SrLaGa4 [I-4m2] by PBEsol → energy of formation -0.58 eV/atom
CaTi2O5 [C2] by LDA (remark: doubtful: it includes the strain energy of another functional's geometry) → energy of formation -3.49 eV/atom
TiSi4C5 [P3m1] by optB88-vdW → energy of formation -0.23 eV/atom
YLuH4S4Cl2 [Pm] by PBEsol → energy of formation -1.19 eV/atom
SrGe2BrCl5 [Cm] by r2SCAN (remark: doubtful: it includes the strain energy of another functional's geometry) → energy of formation -1.43 eV/atom
SnHgPbMgTe4 [P2/m] by revTPSS (remark: doubtful: it includes the strain energy of another functional's geometry) → energy of formation -0.37 eV/atom
indium copper antimonide InCuSb2 [Cmmm] by PBEsol → energy of formation 0.08 eV/atom
barium strontium oxide Ba4SrO5 [I4/m] by WC → energy of formation -2.86 eV/atom
HfSH2 [R3m] by PBEsol → energy of formation -0.98 eV/atom
cesium lanthanum bismuth telluride Cs2LaBiTe4 [P2/m] by PBEsol → energy of formation -1.03 eV/atom
potassium zinc chloride KZnCl3 [Cmc21] by LDA (remark: doubtful: it includes the strain energy of another functional's geometry) → energy of formation -1.60 eV/atom
Zn2CdS2Te [Imm2] by r2SCAN → energy of formation -0.75 eV/atom
intermetallic HfTiMoNi [P4mm] by PBEsol → energy of formation -0.26 eV/atom
intermetallic CdZrAg [P63/mmc] by HSE06 → energy of formation -0.09 eV/atom
Pt4Al3Ge [Pm] by PET-OMAD-S (machine-learned potential) → energy of formation -0.84 eV/atom
intermetallic SrPtGa [P-6m2] by HSE06 (remark: doubtful: it includes the strain energy of another functional's geometry) → energy of formation -0.85 eV/atom